Simulation summary

- Ag2GeMgTe4 in I-42m, (100) surface plane, 15.8 Å thick layer: DFT-HSE06 E_surf 0.4 J/m2
- K2PtCl6-type Cl6HfRb2, (111) surface plane, 17.5 Å thick layer: DFT-PBEsol E_surf 0.1 J/m2
- Co3Mo2Si4 in Imm2, (010) surface plane, 11.6 Å thick layer: DFT-PBEsol E_surf 2.6 J/m2
- Zr2FeIn in P4/mmm, (110) surface, 8.9 Å film: DFT-PBEsol E_surf 1.5 J/m2
- O3Rb in P21/c, (001) surface plane, 3.7 Å thick layer: SevenNet-0 (machine-learned potential) E_surf 0.1 J/m2
- H6Na2Pd in Fm-3m, (111) surface plane, 12.5 Å thick layer: HSE12s (remark: doubtful: it includes the strain energy of another functional's geometry) E_surf 0.2 J/m2
- Mo2NiRh in I4/mmm, (100) surface plane, 5.6 Å thick layer: MACE-MPA-0 (machine-learned potential) E_surf 2.5 J/m2
- AgPd2Ti2 in P4/mbm, (100) surface plane, 3.7 Å thick layer: EAM (force field) E_surf 1.3 J/m2